First-principles data

1. initially bare Au(100), after adsorbing 11.9 Br per nm², reaction 1/2 Br2(g) → Br(surface), 1.34 nm² cell: r2SCAN+rVV10 (remark: this method missed its lab check; a rebuilt layer, which a real surface needn't reach) mean ΔE_rxn from zero up to this coverage -0.91 eV, ΔEr averaged over the coverage interval starting at 8.9 nm⁻² and ending at this coverage -0.29 eV
2. an isolated pair of neutral Li and Hg atoms, lowest electronic state found: scalar-relativistic r2SCAN energy difference ΔE between the second-lowest and lowest electronic configurations found at a separation of 1 Å 0.75 eV, energy difference ΔE between the second-lowest and lowest electronic configurations found at a separation of 1.1 Å 0.56 eV, energy difference ΔE between the second-lowest and lowest electronic configurations found at a separation of 1.2 Å 0.47 eV, energy difference ΔE between the second-lowest and lowest electronic configurations found at a separation of 1.3 Å 0.40 eV, energy difference ΔE between the second-lowest and lowest electronic configurations found at a separation of 1.4 Å 0.33 eV, energy difference ΔE between the second-lowest and lowest electronic configurations found at a separation of 1.5 Å 0.25 eV
3. gaseous WCpH⁻, doublet, anion of: (cyclopentadienyl)hydridotungsten: ωB97X-D3(BJ) ZPE 2.378 eV
4. iodine incorporated at one Al lattice site 1.1 Å beneath the Al3Ta(110) surface (Al-terminated), I moves off-site on relaxation: RPBE on rescaled rev-vdW-DF2 geometries (remark: the same calculation in rev-vdW-DF2 missed its lab check on pure metals; metastable, as the impurity lies lower away from the site) formation energy of substitutional I on the Al site relative to HI(g) − 1/2 H2(g) and Al(s) 2.20 eV, impurity segregation energy, E(this site) − E(same site type 4.0 Å deep) -2.84 eV
5. gaseous GeClBr2, name: dibromochlorogermyl radical: ωB97X-D3(BJ) ω_1 (harmonic, 6 modes in ascending order) 89 1/cm, ω_2 (harmonic, 6 modes in ascending order) 112 1/cm, ω_3 (harmonic, 6 modes in ascending order) 140 1/cm, ω_4 (harmonic, 6 modes in ascending order) 288 1/cm, ω_5 (harmonic, 6 modes in ascending order) 335 1/cm, ω_6 (harmonic, 6 modes in ascending order) 431 1/cm
6. freestanding (101)-oriented rutile SnO2 (P42/mnm) film 6 cation layers thick, O adatoms bound as peroxide, 1 per 27 Å² on each surface: one-shot HSE06 on r2SCAN+rVV10 orbitals and geometries (remark: not checked against measurements; the k-mesh can miss a band edge) ionisation potential averaged over the two faces 8.56 eV
7. SiH3F on Ni/Si-terminated NiSi(111): r2SCAN+rVV10//rev-vdW-DF2 (remark: the same calculation in rev-vdW-DF2 missed its lab check on binding energies) harmonic-oscillator adsorption free energy at 10 Pa, 200 °C 0.73 eV, harmonic-oscillator adsorption free energy at 10 Pa, 300 °C 0.94 eV, harmonic-oscillator adsorption free energy at 10 Pa, 400 °C 1.14 eV
8. Si(110) surface with all other surface sites capped by H, reaction Si2H6(g) → Si2H5* + H* (dissociative adsorption; Si2H5 goes to the Ge atom and H to the Si atom) at two bonded surface atoms (bare Si and bare Ge), 1.25 nm² supercell: r2SCAN+rVV10 TS distance between the Si and Ge atoms that become bonded 2.88 Å, TS distance between the H and Si atoms that become bonded 1.57 Å, TS bond length of the Si–H bond that is cleaved 1.80 Å, lower bound on the imaginary mode frequency at the first-order saddle point 155 1/cm
9. clean ruthenium (0001) surface, (2,4-dimethylpentadienyl)(ethylcyclopentadienyl)ruthenium adsorbed on a full inhibitor layer of acetylacetone (enol) (bound by Hacac → C5H7O2* + ½ H2; 2.5 per nm²), less one molecule per cell,, surface cell area 1.57 nm²: r2SCAN+rVV10 minimum H(molecule)–Ru(surface) distance 2.50 Å, height of the precursor Ru atom above the topmost heavy atom of the undisturbed layer 2.5 Å, net Bader charge on the adsorbed molecule -0.02 e
10. isolated neutral I–Cs atom pair, lowest electronic state identified: scalar-relativistic r2SCAN highest occupied molecular orbital energy at a separation of 0.35 Å -2.85 eV, highest occupied molecular orbital energy at a separation of 0.4 Å -4.08 eV, highest occupied molecular orbital energy at a separation of 0.45 Å -4.70 eV, highest occupied molecular orbital energy at a separation of 0.5 Å -7.71 eV, highest occupied molecular orbital energy at a separation of 0.6 Å -5.87 eV, highest occupied molecular orbital energy at a separation of 0.7 Å -5.15 eV
11. acac adsorbed on Pt(111), acac: acetylacetonate: optB88-vdW//rev-vdW-DF2 (remark: the same calculation in rev-vdW-DF2 missed its lab check) reaction energy to form it from the gases CH4, H2O and H2 4.72 eV
12. orthorhombic NbPdSi (Pnma), after r2SCAN structural relaxation, unit cell with b < a < c: LAK + Boltzmann transport with a constant mean free path (remark: not checked against measurements) orbital MR (B ⊥ I, Bλ = 100 T nm, three-axis average) 2.5 %, orbital MR (B ⊥ I, Bλ = 1000 T nm, three-axis average) 64 %, longitudinal Lorentz-force magnetoresistance Δρ/ρ0 (three-axis mean, B × mean free path = 100 T nm) 1.7 %, longitudinal Lorentz-force magnetoresistance Δρ/ρ0 (three-axis mean, B × mean free path = 1000 T nm) 29 %